First-principles data

| Crystal | System | Functional | Remark | Free holes per dopant |
|---|---|---|---|---|
| 4H-SiC (space group P6₃mc) with 1.56% of the Si atoms replaced by Ga (7.6×10²⁰ cm⁻³) | periodic supercell, dopant charge state q = 0, h site next to 4 C, undoped r2SCAN cell parameters, site point group 3m, SOC not included | r2SCAN | not checked against measurements; another form is close in energy, and other methods may prefer it | 1 |